First-principles data

At the r2SCAN level, TiSb2 (I4/mcm) shows a unscreened plasma energy of free electrons of 1.63 eV, a lowest plasmon of 17.48 eV, a sunlight absorbed by an opaque piece of 45 %, a daylight through a 10 nm film of 16 %, a width of hyperbolic range of 0.00 eV and a mean interband ε2 from 800 to 2500 nm of 28.
According to r2SCAN, hP12-WB2 (P63/mmc) has a unscreened plasma energy of free electrons of 5.72 eV, a least unscreened plasma energy over polarisations of 5.16 eV, a plasmonic quality −ε1/ε2 at 633 nm of 0.38, a sunlight absorbed by an opaque piece of 39 %, a daylight through a 10 nm film of 33 % and a width of hyperbolic range of 0.00 eV.
At the r2SCAN level, orthorhombic Zn2Ag9Sr3 (#71) shows a unscreened plasma energy of free electrons of 4.36 eV, a least unscreened plasma energy over polarisations of 3.85 eV, a lowest plasmon of 7.78 eV, a plasmonic quality −ε1/ε2 at 633 nm of 1.3, a sunlight absorbed by an opaque piece of 24 % and a daylight through a 10 nm film of 37 %.
At the r²SCAN+rVV10 level, monoclinic GaY4SbTe2 (#10) shows a unscreened plasma energy of free electrons of 2.12 eV, a least unscreened plasma energy over polarisations of 1.96 eV, a lowest plasmon of 15.15 eV, a sunlight absorbed by an opaque piece of 60 %, a daylight through a 10 nm film of 46 % and a width of hyperbolic range of 0.00 eV.
At the r2SCAN level, tetragonal AuAg4Sc5 (#123) shows a unscreened plasma energy of free electrons of 5.11 eV, a least unscreened plasma energy over polarisations of 4.71 eV, a lowest plasmon of 11.12 eV, a plasmonic quality −ε1/ε2 at 633 nm of 0.38, a sunlight absorbed by an opaque piece of 41 % and a daylight through a 10 nm film of 54 %.
According to r2SCAN, orthorhombic W3YB4 (#25) has a unscreened plasma energy of free electrons of 3.12 eV, a least unscreened plasma energy over polarisations of 2.55 eV, a lowest plasmon of 21.58 eV, a sunlight absorbed by an opaque piece of 45 %, a daylight through a 10 nm film of 17 % and a width of hyperbolic range of 0.00 eV.
At the r2SCAN level, tetragonal RuMoZr2 (#123) shows a unscreened plasma energy of free electrons of 6.51 eV, a least unscreened plasma energy over polarisations of 6.14 eV, a lowest plasmon of 11.47 eV, a plasmonic quality −ε1/ε2 at 633 nm of 0.12, a sunlight absorbed by an opaque piece of 37 % and a daylight through a 10 nm film of 23 %.
According to r2SCAN, orthorhombic AgMgBa2 (#63) has a unscreened plasma energy of free electrons of 2.94 eV, a least unscreened plasma energy over polarisations of 2.88 eV, a lowest plasmon of 7.80 eV, a plasmonic quality −ε1/ε2 at 633 nm of 0.48, a sunlight absorbed by an opaque piece of 37 % and a daylight through a 10 nm film of 36 %.
At the r²SCAN+rVV10 level, monoclinic Ge2IrTe2Se2 (#12) shows a unscreened plasma energy of free electrons of 2.64 eV, a least unscreened plasma energy over polarisations of 2.27 eV, a lowest plasmon of 18.68 eV, a sunlight absorbed by an opaque piece of 60 %, a daylight through a 10 nm film of 29 % and a width of hyperbolic range of 0.00 eV.
According to r2SCAN, tetragonal In5Y4Sr (#123) has a unscreened plasma energy of free electrons of 3.56 eV, a least unscreened plasma energy over polarisations of 2.69 eV, a lowest plasmon of 12.07 eV, a plasmonic quality −ε1/ε2 at 633 nm of 0.20, a sunlight absorbed by an opaque piece of 40 % and a daylight through a 10 nm film of 21 %.
According to r2SCAN, tetragonal Rh4MgCa2Sb3 (#115) has a unscreened plasma energy of free electrons of 3.47 eV, a least unscreened plasma energy over polarisations of 3.24 eV, a lowest plasmon of 15.10 eV, a plasmonic quality −ε1/ε2 at 633 nm of 0.19, a sunlight absorbed by an opaque piece of 42 % and a daylight through a 10 nm film of 32 %.
According to r2SCAN, hexagonal Ga4Cu6La (#187) has a unscreened plasma energy of free electrons of 5.15 eV, a least unscreened plasma energy over polarisations of 4.72 eV, a lowest plasmon of 14.03 eV, a plasmonic quality −ε1/ε2 at 633 nm of 0.74, a sunlight absorbed by an opaque piece of 32 % and a daylight through a 10 nm film of 30 %.
At the r2SCAN level, orthorhombic Al6Re (#63) shows a unscreened plasma energy of free electrons of 3.21 eV, a least unscreened plasma energy over polarisations of 2.44 eV, a lowest plasmon of 18.42 eV, a sunlight absorbed by an opaque piece of 45 %, a daylight through a 10 nm film of 16 % and a width of hyperbolic range of 0.00 eV.
According to r2SCAN, HfIrPdAl (F-43m) has a unscreened plasma energy of free electrons of 4.99 eV, a lowest plasmon of 16.20 eV, a sunlight absorbed by an opaque piece of 45 %, a daylight through a 10 nm film of 43 % and a mean interband ε2 from 800 to 2500 nm of 33.
According to r2SCAN, Ca2Ir4GeAs3 (P-4m2) has a unscreened plasma energy of free electrons of 3.67 eV, a least unscreened plasma energy over polarisations of 2.03 eV, a lowest plasmon of 19.40 eV, a plasmonic quality −ε1/ε2 at 633 nm of 0.14, a sunlight absorbed by an opaque piece of 44 % and a daylight through a 10 nm film of 35 %.
At the r2SCAN level, Nb5Ir4Au (P4/mmm) shows a unscreened plasma energy of free electrons of 6.23 eV, a least unscreened plasma energy over polarisations of 4.80 eV, a lowest plasmon of 13.22 eV, a sunlight absorbed by an opaque piece of 36 %, a daylight through a 10 nm film of 15 % and a width of hyperbolic range of 0.00 eV.
According to r2SCAN, hexagonal NbTiCP (#186) has a unscreened plasma energy of free electrons of 2.73 eV, a lowest plasmon of 21.26 eV, a sunlight absorbed by an opaque piece of 45 %, a daylight through a 10 nm film of 24 %, a width of hyperbolic range of 0.00 eV and a mean interband ε2 from 800 to 2500 nm of 40.
At the r2SCAN level, TaNbGaB (P-3m1) shows a unscreened plasma energy of free electrons of 3.58 eV, a lowest plasmon of 20.03 eV, a sunlight absorbed by an opaque piece of 49 %, a daylight through a 10 nm film of 26 %, a width of hyperbolic range of 0.00 eV and a mean interband ε2 from 800 to 2500 nm of 26.
At the r2SCAN level, tetragonal In5Pd4Ir (#123) shows a unscreened plasma energy of free electrons of 6.40 eV, a lowest plasmon of 11.82 eV, a plasmonic quality −ε1/ε2 at 633 nm of 0.37, a sunlight absorbed by an opaque piece of 35 %, a daylight through a 10 nm film of 43 % and a width of hyperbolic range of 0.00 eV.
According to r2SCAN, La3Zn2Ge (P-3m1) has a unscreened plasma energy of free electrons of 3.04 eV, a least unscreened plasma energy over polarisations of 2.98 eV, a lowest plasmon of 12.26 eV, a plasmonic quality −ε1/ε2 at 633 nm of 0.27, a sunlight absorbed by an opaque piece of 42 % and a daylight through a 10 nm film of 25 %.
At the r2SCAN level, tetragonal Al4GaPd (#141) shows a unscreened plasma energy of free electrons of 5.56 eV, a least unscreened plasma energy over polarisations of 5.41 eV, a lowest plasmon of 15.58 eV, a sunlight absorbed by an opaque piece of 41 %, a daylight through a 10 nm film of 15 % and a width of hyperbolic range of 0.00 eV.
At the r2SCAN level, tetragonal GaNi7As2Te2 (#139) shows a unscreened plasma energy of free electrons of 4.73 eV, a least unscreened plasma energy over polarisations of 1.56 eV, a lowest plasmon of 18.37 eV, a plasmonic quality −ε1/ε2 at 633 nm of 0.55, a sunlight absorbed by an opaque piece of 32 % and a daylight through a 10 nm film of 26 %.
According to r2SCAN, monoclinic Ag2Pd4La3 (#12) has a unscreened plasma energy of free electrons of 3.13 eV, a least unscreened plasma energy over polarisations of 2.63 eV, a lowest plasmon of 10.18 eV, a sunlight absorbed by an opaque piece of 46 %, a daylight through a 10 nm film of 32 % and a width of hyperbolic range of 0.00 eV.
According to r2SCAN, V3Mn4Fe (P4/mmm) has a unscreened plasma energy of free electrons of 3.47 eV, a least unscreened plasma energy over polarisations of 2.77 eV, a lowest plasmon of 9.47 eV, a sunlight absorbed by an opaque piece of 45 %, a daylight through a 10 nm film of 24 % and a width of hyperbolic range of 0.00 eV.
At the r2SCAN level, monoclinic Sn2In2Ag7 (#12) shows a unscreened plasma energy of free electrons of 5.79 eV, a least unscreened plasma energy over polarisations of 5.37 eV, a lowest plasmon of 10.09 eV, a plasmonic quality −ε1/ε2 at 633 nm of 0.95, a sunlight absorbed by an opaque piece of 23 % and a daylight through a 10 nm film of 21 %.
At the r2SCAN level, orthorhombic Al4Pd2MgSc (#38) shows a unscreened plasma energy of free electrons of 4.67 eV, a least unscreened plasma energy over polarisations of 4.20 eV, a lowest plasmon of 15.12 eV, a plasmonic quality −ε1/ε2 at 633 nm of 0.11, a sunlight absorbed by an opaque piece of 37 % and a daylight through a 10 nm film of 24 %.
According to r2SCAN, cubic RhCa6Ba2 (#225) has a unscreened plasma energy of free electrons of 2.35 eV, a lowest plasmon of 4.47 eV, a width of clear window above plasmon of 0.00 eV, a plasmonic quality −ε1/ε2 at 633 nm of 0.35, a sunlight absorbed by an opaque piece of 40 % and a daylight through a 10 nm film of 46 %.
At the r2SCAN level, MnRuRhSb (F-43m) shows a unscreened plasma energy of free electrons of 4.07 eV, a lowest plasmon of 18.17 eV, a sunlight absorbed by an opaque piece of 52 %, a daylight through a 10 nm film of 28 % and a mean interband ε2 from 800 to 2500 nm of 16.
At the r2SCAN level, orthorhombic Al4Ag5Ba2Ge (#38) shows a unscreened plasma energy of free electrons of 2.78 eV, a least unscreened plasma energy over polarisations of 2.33 eV, a lowest plasmon of 10.10 eV, a plasmonic quality −ε1/ε2 at 633 nm of 0.02, a sunlight absorbed by an opaque piece of 44 % and a daylight through a 10 nm film of 21 %.
According to r2SCAN, tetragonal Ga3MgSr (#119) has a unscreened plasma energy of free electrons of 4.50 eV, a least unscreened plasma energy over polarisations of 3.49 eV, a lowest plasmon of 12.53 eV, a sunlight absorbed by an opaque piece of 42 %, a daylight through a 10 nm film of 17 % and a width of hyperbolic range of 0.00 eV.
At the r2SCAN level, tetragonal InZnAu2Sr (#119) shows a unscreened plasma energy of free electrons of 5.95 eV, a least unscreened plasma energy over polarisations of 5.12 eV, a lowest plasmon of 10.29 eV, a plasmonic quality −ε1/ε2 at 633 nm of 0.85, a sunlight absorbed by an opaque piece of 28 % and a daylight through a 10 nm film of 32 %.
At the r2SCAN level, SrCaZn2Si2 (P-3m1) shows a unscreened plasma energy of free electrons of 1.60 eV, a least unscreened plasma energy over polarisations of 0.93 eV, a lowest plasmon of 12.88 eV, a sunlight absorbed by an opaque piece of 53 %, a daylight through a 10 nm film of 21 % and a width of hyperbolic range of 0.00 eV.